Simulation summary

1. S hopping along Si⁴⁺-NH(for O)-Si⁴⁺ in amorphous SiO2, model A (across 31: Si-O-Si 142°): r2SCAN (VASP, relaxed) formation energy referenced to the atom in crystalline Si 0.641 eV, E_final − E_initial for the jump -0.0963 eV
2. B hopping along Si¹⁺-Si¹⁺-O at a Si(110)/SiO2 interface, model A (entry 29: Si-Si 2.38 Å, Si-O-Si 143°): HSE06 hybrid DFT formation energy referenced to the atom in crystalline Si 2.40 eV, E_final − E_initial for the jump -0.147 eV, activation energy for migration 1.28 eV
3. As-doped a-Ti0.50(Si,Ge)0.50/Si0.5Ge0.5 contact sample 2 (dopant on Si site 1, plane 5, coordination: 2 Ge + 2 Si): a tunnelling model on r2SCAN (VASP, relaxed, k points: 4) log10 of the specific contact resistance in Ω cm² -9.50
4. O2 on a monolayer of Rh on Pt(111), with oxygen at 3/8 ML, away from the pair: the mean of r2SCAN and BEEF-vdW O2 dissociation barrier 0.00 eV, energy change on dissociative chemisorption of O2 -3.35 eV, initial work function before O2 adsorbs 6.03 eV
5. O hopping along Si⁴⁺-N(for O)-Si⁴⁺ in amorphous SiO2, model G (across 21: Si-O-Si 130°): PET-MAD (a learned potential) formation energy referenced to the atom in crystalline Si 1.92 eV, activation energy for migration 0.285 eV
6. chemisorbed oxygen on Ru(0001) dosed at 200 K with 30 L of O2: kinetic Monte Carlo on BEEF-vdW (VASP) θ_O 0.77 ML
7. Si/amorphous Mo0.33Si0.67 interface (sample 1) with In in place of Si at site 4 of layer 2 (neighboring atoms: 1 Mo and 2 Si): r2SCAN (VASP, relaxed, spin orbit: False) segregation energy E_seg from the bulk -1.49 eV, change in electron Schottky barrier height -0.0507 eV, volume increase due to the dopant 7.16 Å3
8. Σ13(510) grain boundary in W with B at interstitial site 1 and Si at the roomy substitutional site: LDA (CP2K, on a learned potential's structure) specific grain boundary resistance 1.191 fΩ m²
9. O2 on a one-atom-thick Pt overlayer on Pd(111) in the presence of 1/2 ML of O adatoms: PET-MAD (a learned potential) O2 dissociation barrier 0.14 eV, energy change on dissociative chemisorption of O2 -0.759 eV
10. Σ17(410) boundary in copper whose small-volume substitutional site is occupied by carbon: LDA (SIESTA, unrelaxed, minimal basis) specific grain boundary resistance 0.3742 fΩ m²
11. Ru (11-22) grain boundary with C at interstitial site 1: LDA (Quantum ESPRESSO, on a learned potential's structure, mesh ang: 40) ΔE_seg per defect -1.06 eV
12. Ge diffusion hop along (NH)_O–Si⁴⁺–O in Si(001)/SiO2 interface model A (around site 1, ∠Si–O–Si = 118° and 132°): PET-MAD (a learned potential) E_final − E_initial for the jump -0.543 eV, activation energy for migration 0 eV
13. (11-23) grain boundary in Ru with interstitial S at site 2 and substitutional S at the loose site: PET-MAD (a learned potential) ΔE_seg per defect -1.42 eV, GB energy -0.0198 J/m2, GB expansion e_GB 1.09 Å
14. Sb-doped a-Ti0.50(Si,Ge)0.50/Si0.5Ge0.5 contact sample 13 (dopant on Si site 1, plane 5, coordination: 3 Ge + 1 Si): r2SCAN (VASP, relaxed) segregation energy E_seg from the bulk -0.546 eV, change in electron Schottky barrier height -0.833 eV, volume increase due to the dopant 10.5 Å3
15. Σ27(115) rhodium grain boundary with fluorine replacing the host atoms at both the spacious site and the crowded site: LDA (CP2K, unrelaxed, minimal basis) specific grain boundary resistance 0.5623 fΩ m²
16. B_Si at the a-Ti0.33Si0.67/Si contact (plane 3, site 1, 4 Si neighbours, sample 4): a tunnelling model on HSE06 + SOC log10 of the specific contact resistance in Ω cm² -9.37
17. C hopping along Si⁰-Si²⁺-NH(for O) at a Si(001)/SiO2 interface, model A (entry 47: Si-Si 2.36 Å, Si-O-Si 147°): r2SCAN (VASP, on a learned potential's structure, mesh: 2) E_final − E_initial for the jump 1.31 eV, activation energy for migration 2.61 eV
18. chemisorbed oxygen on Os(0001) dosed at 200 K with 30 L of O2: kinetic Monte Carlo on PET-MAD (a learned potential) θ_O 0.91 ML
19. As_Si at the a-Ti0.50Si0.50/Si contact (plane 4, site 4, 4 Si neighbours, sample 14): a tunnelling model on HSE06 + SOC log10 of the specific contact resistance in Ω cm² -9.45
20. Be hopping along Si⁰-Si²⁺-O at a Si(001)/SiO2 interface, model A (entry 20: Si-Si 2.36 Å, Si-O-Si 139°) at +8.0% strain with charge +1: HSE06 (VASP, on a learned potential's structure) E_final − E_initial for the jump -0.744 eV, activation energy for migration 1.61 eV
21. B for Si in the film (site 1, with 2 Ge and 2 Si as neighbours) at a contact of amorphous Ti0.33(Si,Ge)0.67 on Si0.5Ge0.5, sample 3: PET-MAD (a learned potential, unrelaxed) segregation energy E_seg from the bulk 0.102 eV
22. insertion P(NH2) + H3Si–SiH3 → H3Si–P(NH2)–SiH3: CCSD(T) (Psi4, jul-cc-pV(D+d)Z) ΔE‡_ins 26.09 kJ/mol, ΔE_rxn -198.15 kJ/mol, singlet–triplet gap of the inserting species -14.22 kJ/mol
23. P-doped a-Ti0.50(Si,Ge)0.50/Si0.5Ge0.5 contact (wide sample 10, dopant on Si site 1 in plane 3, coordination: 1 Ge + 3 Si): r2SCAN meta-GGA volume increase due to the dopant -0.811 Å3, energy left over after taking out the dopant atom 0.00080 eV, magnitude of the volume change remaining once the dopant is removed 0.15 Å3
24. Pb jump along Si(0)–Ge–O with Ge substituted for Si(III) at the SiO2/Si(001) interface (model A, entry 1, r(Si–Si) = 2.39 Å, θ(Si–O–Si) = 118°, strain ε = +5.0%): PET-MAD (a learned potential) formation energy referenced to the atom in crystalline Si 1.85 eV, E_final − E_initial for the jump -0.414 eV
25. Ge migration along the Si⁰-Si³⁺-O path at the Si(110)/SiO2 interface (model D, entry 6, Si-Si bond length 2.37 Å, Si-O-Si bond angle 125°): r2SCAN (VASP, relaxed, test path: True) E_final − E_initial for the jump 0.495 eV, activation energy for migration 0.992 eV
26. Σ5 (310) CSL boundary in W with Si-for-W substitution at the large-volume site: LDA (SIESTA, unrelaxed, basis: double-ζ polarised, transmission mesh ang: 120) specific grain boundary resistance 1.480 fΩ m²
27. Sb_Ge at the a-Ni0.50Ge0.50/Ge contact (plane 4, site 1, 4 Ge neighbours, sample 3): r2SCAN (VASP, relaxed) segregation energy E_seg from the bulk -0.325 eV, change in electron Schottky barrier height -0.784 eV, volume increase due to the dopant 8.94 Å3
28. insertion SiCl2 + H3Si–SnH3 → H3Si–SiCl2–SnH3: HSE06 (PySCF) ΔE‡_ins 54.95 kJ/mol, ΔE_rxn -137.66 kJ/mol, singlet–triplet gap of the inserting species 201.92 kJ/mol
29. Σ11(113) iridium grain boundary with hydrogen occupying interstice 2 and phosphorus replacing the host atom at the tight site: r2SCAN (VASP, on a learned potential's structure, coarse mesh) ΔE_seg per defect -0.794 eV, GB energy -1.44 J/m2
30. atomic oxygen on the Fe monolayer supported on Au(111) at a strain of +2%: PET-MAD (a learned potential) oxygen adsorption energy (θ = 1/4 ML) -7.31 eV, differential O adsorption energy from 1/4 to 1/2 ML -4.53 eV, E_ads(O) from 1/2 to 1 ML -5.00 eV, O–surface stretching frequency at 1/4 ML 610 cm⁻¹
31. chemisorbed oxygen on Rh(111) dosed at 300 K with 30 L of O2: PET-MAD (a learned potential) differential O adsorption energy at the final coverage -2.03 eV, mean adsorption energy of oxygen -2.51 eV
32. arsenic jump along the O–Ge–O linkage, where germanium replaces Si⁴⁺, around site 20 in model A of the Si(001)–SiO2 interface (Si–O–Si bond angles 144° and 132°): PET-MAD (a learned potential) E_final − E_initial for the jump -0.923 eV, activation energy for migration 0.776 eV